| crystal | system | method | remark | result |
|---|---|---|---|---|
| amorphous mixed oxide of indium, gallium and zinc in the atomic proportions 1:2:1 | O atom (bonded to 1 In and 2 Ga; 3.21 Å from the defect) at interstitial H (charge +1; as a hydroxyl; nearest metals Ga at 2.3 Å, Ga at 2.6 Å, In at 2.7 Å, Ga at 2.8 Å and In at 3.0 Å) | LAK on r2SCAN geometries | such values missed their lab check; a learned potential made the glass | ¹⁷O quadrupolar coupling constant C_Q 3.97 MHz |
| amorphous mixed oxide of indium, gallium and zinc in the atomic proportions 4:2:3 | O atom (bonded to 2 In and 2 Zn; 3.47 Å from the defect) at an O vacancy (charge 0; the missing O was bonded to 2 In and 2 Zn; nearest metals Zn at 1.8 Å, In at 1.9 Å, Zn at 2.1 Å, In at 2.4 Å and Ga at 3.4 Å) | r2SCAN | such values missed their lab check; a learned potential made the glass | ¹⁷O quadrupolar coupling constant C_Q 2.59 MHz; electric field gradient asymmetry parameter 0.68 |
| amorphous In-Ga-Zn oxide (In:Ga:Zn = 1:3:2) | O atom (bonded to 2 In and 1 Ga; 3.15 Å from the defect) at interstitial H (charge -1; as a hydroxyl; nearest metals Ga at 2.4 Å, Zn at 2.4 Å, In at 2.7 Å, Ga at 3.0 Å and Ga at 3.0 Å) | LAK on r2SCAN geometries | such values missed their lab check; a learned potential made the glass; metals trap two of the electrons, and in HSE06 such forms are almost never as stable as charge +1 | ¹⁷O quadrupolar coupling constant C_Q 4.58 MHz |
| non-crystalline Ga-Zn oxide of metal composition Ga:Zn = 2:1 | O atom (bonded to 1 Ga and 2 Zn; to 1 Ga and 3 Zn without the defect; 2.82 Å from the defect) at an O vacancy (charge 0; the missing O was bonded to 2 Ga and 1 Zn; nearest metals Zn at 1.5 Å, Ga at 1.6 Å, Ga at 1.8 Å, Ga at 3.1 Å and Ga at 3.3 Å) | HSE06 on r2SCAN geometries | such values missed their lab check; a learned potential made the glass | ¹⁷O quadrupolar coupling constant C_Q 4.44 MHz |
| non-crystalline In-Zn oxide of metal composition In:Zn = 2:1 | O atom (bonded to 5 In; to 4 In without the defect; 2.58 Å from the defect) at interstitial H (charge -1; as H on metal; nearest metals In at 2.0 Å, In at 2.1 Å, In at 2.8 Å, In at 3.0 Å and Zn at 3.0 Å) | r2SCAN | such values missed their lab check; a learned potential made the glass; usually not the lowest form at this charge; includes a lasting rearrangement of the glass | ¹⁷O quadrupolar coupling constant C_Q 1.07 MHz; electric field gradient asymmetry parameter 0.39 |
| amorphous In-Ga-Zn oxide (In:Ga:Zn = 1:4:1) | O atom (neighbours Ga at 1.95 Å (which has 4 O), Ga at 2.02 Å (5 O), Zn at 2.03 Å (4 O), Ga at 2.09 Å (5 O); 2.08 Å from the defect) at an O vacancy holding one H (charge -1; as H on metal; the missing O was bonded to 1 In, 1 Ga and 2 Zn; nearest metals Zn at 1.9 Å, Zn at 2.0 Å, Ga at 2.2 Å, In at 2.2 Å and Ga at 3.4 Å) | HSE06 on r2SCAN geometries | such values missed their lab check; a learned potential made the glass; metals trap two of the electrons, and in HSE06 such forms are almost never as stable as charge +1; includes a lasting rearrangement of the glass | ¹⁷O quadrupolar coupling constant C_Q 1.89 MHz; electric field gradient asymmetry parameter 0.32 |
| non-crystalline In-Zn oxide of metal composition In:Zn = 5:1 | O atom (bonded to 3 In and 1 Zn at 1.93 to 2.31 Å), pristine, quenched model 7 | HSE06 on r2SCAN geometries | such values missed their lab check; a learned potential made the glass | ¹⁷O quadrupolar coupling constant C_Q 1.32 MHz |
| non-crystalline Ga-Zn oxide of metal composition Ga:Zn = 5:1 | O atom (bonded to 2 Ga and 1 Zn; 3.69 Å from the defect) at interstitial H (charge +1; as a hydroxyl; nearest metals Ga at 2.3 Å, Ga at 2.4 Å, Ga at 2.6 Å, Zn at 2.6 Å and Ga at 3.1 Å) | r2SCAN | such values missed their lab check; a learned potential made the glass | ¹⁷O quadrupolar coupling constant C_Q 5.20 MHz; electric field gradient asymmetry parameter 0.13 |
| non-crystalline In-Ga oxide of metal composition In:Ga = 2:1 | O atom (bonded to 3 In and 1 Ga; 3.63 Å from the defect) at an O vacancy holding two H (charge 0; as two H on metals; the missing O was bonded to 1 In and 2 Ga; nearest metals Ga at 1.9 Å, Ga at 2.0 Å, In at 2.5 Å, In at 3.1 Å and In at 3.3 Å) | r2SCAN | such values missed their lab check; a learned potential made the glass | ¹⁷O quadrupolar coupling constant C_Q 1.99 MHz; electric field gradient asymmetry parameter 0.87 |
| non-crystalline In-Zn oxide of metal composition In:Zn = 1:2 | O atom (bonded to 1 In and 3 Zn; 2.46 Å from the defect) at an O vacancy (charge +2; the missing O was bonded to 4 Zn; nearest metals Zn at 2.0 Å, Zn at 2.4 Å, Zn at 2.8 Å, Zn at 2.8 Å and Zn at 3.1 Å) | HSE06 on r2SCAN geometries | such values missed their lab check; a learned potential made the glass; includes a lasting rearrangement of the glass; the sign means little, as η is near 1 | ¹⁷O quadrupolar coupling constant C_Q 4.57 MHz |
| non-crystalline In-Ga oxide of metal composition In:Ga = 1:5 | O atom (bonded to 1 In and 2 Ga at 1.80 to 2.18 Å), pristine, quenched model 8 | r2SCAN | such values missed their lab check; a learned potential made the glass; the sign means little, as η is near 1 | ¹⁷O quadrupolar coupling constant C_Q 3.99 MHz; electric field gradient asymmetry parameter 0.90 |
| amorphous InGaZnO4 quenched at 3 K/ps | O atom (bonded to 1 In, 1 Ga and 1 Zn at 1.81 to 2.03 Å), pristine, quenched model 6 | HSE06 on r2SCAN geometries | such values missed their lab check; a learned potential made the glass | ¹⁷O quadrupolar coupling constant C_Q 5.14 MHz |
| amorphous In-Ga oxide (In:Ga = 1:1) | O atom (bonded to 1 In and 2 Ga; 3.43 Å from the defect) at an O vacancy (charge +2; the missing O was bonded to 1 In and 2 Ga; nearest metals Ga at 1.7 Å, Ga at 1.8 Å, In at 2.1 Å, Ga at 2.9 Å and Ga at 3.2 Å) | HSE06 on r2SCAN geometries | such values missed their lab check; a learned potential made the glass; includes a lasting rearrangement of the glass | ¹⁷O quadrupolar coupling constant C_Q 6.16 MHz |
| non-crystalline In-Ga oxide of metal composition In:Ga = 3:1 | O atom (bonded to 4 In; 3.34 Å from the defect) at an O vacancy (charge 0; the missing O was bonded to 4 In; nearest metals In at 1.5 Å, In at 2.2 Å, In at 2.2 Å, In at 2.5 Å and In at 3.7 Å) | LAK on r2SCAN geometries | such values missed their lab check; a learned potential made the glass | ¹⁷O quadrupolar coupling constant C_Q -2.46 MHz |
| non-crystalline In-Zn oxide of metal composition In:Zn = 1:5 | O atom (bonded to 1 In and 3 Zn; 3.49 Å from the defect) at an O vacancy holding one H (charge +1; as H on metal; the missing O was bonded to 2 In and 2 Zn; nearest metals Zn at 2.0 Å, In at 2.2 Å, Zn at 2.3 Å, In at 2.4 Å and In at 2.8 Å) | HSE06 on r2SCAN geometries | such values missed their lab check; a learned potential made the glass | ¹⁷O quadrupolar coupling constant C_Q 3.29 MHz |
| non-crystalline In-Zn oxide of metal composition In:Zn = 1:3 | O atom (neighbours Zn at 1.85 Å (which has 3 O), Zn at 1.89 Å (4 O), Zn at 1.89 Å (4 O); 3.74 Å from the defect) at an O vacancy (charge 0; the missing O was bonded to 1 In and 3 Zn; nearest metals Zn at 1.8 Å, Zn at 1.9 Å, In at 2.2 Å, Zn at 2.8 Å and Zn at 3.4 Å) | LAK on r2SCAN geometries | such values missed their lab check; a learned potential made the glass | ¹⁷O quadrupolar coupling constant C_Q 3.06 MHz; electric field gradient asymmetry parameter 0.76 |
| amorphous mixed oxide of indium, gallium and zinc in the atomic proportions 3:2:1 | O atom (bonded to 1 Ga and 2 Zn; 2.96 Å from the defect) at interstitial H (charge -1; as a hydroxyl; nearest metals Zn at 2.2 Å, Zn at 2.4 Å, Zn at 2.5 Å, In at 3.0 Å and In at 3.1 Å) | LAK on r2SCAN geometries | such values missed their lab check; a learned potential made the glass; the structure isn't a minimum in HSE06; it may ionize in a larger cell; metals trap two of the electrons, and in HSE06 such forms are almost never as stable as charge +1 | ¹⁷O quadrupolar coupling constant C_Q 4.05 MHz |
| amorphous In-Ga-Zn oxide (In:Ga:Zn = 2:3:1) | O atom (bonded to 3 Ga; 2.81 Å from the defect) at interstitial H (charge -1; as a hydroxyl; nearest metals Zn at 2.4 Å, Zn at 2.5 Å, In at 2.6 Å, Ga at 2.9 Å and Ga at 3.3 Å) | LAK on r2SCAN geometries | such values missed their lab check; a learned potential made the glass; metals trap two of the electrons, and in HSE06 such forms are almost never as stable as charge +1; includes a lasting rearrangement of the glass | ¹⁷O quadrupolar coupling constant C_Q 4.76 MHz |
| non-crystalline Ga-Zn oxide of metal composition Ga:Zn = 1:5 | O atom (bonded to 1 Ga and 3 Zn; 2.87 Å from the defect) at an O vacancy (charge 0; the missing O was bonded to 1 Ga and 3 Zn; nearest metals Ga at 1.4 Å, Zn at 1.7 Å, Zn at 2.0 Å, Zn at 2.3 Å and Zn at 3.4 Å) | r2SCAN | such values missed their lab check; a learned potential made the glass | ¹⁷O quadrupolar coupling constant C_Q -2.15 MHz; electric field gradient asymmetry parameter 0.83 |
| am-In2O3 | O atom (bonded to 4 In; 2.66 Å from the defect) at an O vacancy with one H 2.8 Å away (charge -1; as H on metal; the missing O was bonded to 4 In; the metals nearest to the vacant site are In at 1.8 Å, In at 2.1 Å, In at 2.1 Å, In at 2.6 Å and In at 3.7 Å) | LAK on r2SCAN geometries | such values missed their lab check; a learned potential made the glass; it may ionize in a larger cell; metals trap two of the electrons, and in HSE06 such forms are almost never as stable as charge +1 | ¹⁷O quadrupolar coupling constant C_Q 2.58 MHz |
| amorphous mixed oxide of indium, gallium and zinc in the atomic proportions 2:1:3 | O atom (bonded to 2 In and 1 Zn; 3.79 Å from the defect) at two interstitial H from a split H2 (charge 0; as one H on metal and a hydroxyl; the metals nearest to either H are Zn at 1.7 Å, Zn at 1.8 Å, Zn at 2.2 Å, In at 2.6 Å and In at 2.8 Å) | HSE06 on r2SCAN geometries | such values missed their lab check; a learned potential made the glass; the sign means little, as η is near 1 | ¹⁷O quadrupolar coupling constant C_Q 4.95 MHz |
| amorphous Ga2O3 | O atom (bonded to 4 Ga; to 3 Ga without the defect; 3.07 Å from the defect) at an O vacancy with one H 2.5 Å away (charge -1; as H on metal; the missing O was bonded to 3 Ga; the metals nearest to the vacant site are Ga at 1.1 Å, Ga at 1.6 Å, Ga at 2.5 Å, Ga at 3.1 Å and Ga at 3.4 Å) | LAK on r2SCAN geometries | such values missed their lab check; a learned potential made the glass; metals trap two of the electrons | ¹⁷O quadrupolar coupling constant C_Q -2.21 MHz |
| non-crystalline In-Zn oxide of metal composition In:Zn = 1:1 | O atom (bonded to 2 In and 2 Zn; 3.05 Å from the defect) at interstitial H (charge -1; as H on metal; nearest metals Zn at 1.7 Å, Zn at 1.7 Å, Zn at 2.1 Å, In at 3.4 Å and Zn at 3.5 Å) | LAK on r2SCAN geometries | such values missed their lab check; a learned potential made the glass; usually not the lowest form at this charge; includes a lasting rearrangement of the glass; the sign means little, as η is near 1 | ¹⁷O quadrupolar coupling constant C_Q 1.81 MHz |
| amorphous In-Ga-Zn oxide (In:Ga:Zn = 2:1:2) | O atom (bonded to 1 In, 1 Ga and 2 Zn at 1.91 to 2.33 Å), defect-free, quenched sample 5 | r2SCAN | such values missed their lab check; a learned potential made the glass | ¹⁷O quadrupolar coupling constant C_Q 1.88 MHz; electric field gradient asymmetry parameter 0.69 |